Computed values

Compound & Space group & Theory & Frequency of the lowest Γ-point optical mode (negative values denote imaginary frequencies) [cm^-1] \\
\hline
Mg4IrRhGe2 & P-6m2 & DFT-PBEsol & 81.76 \\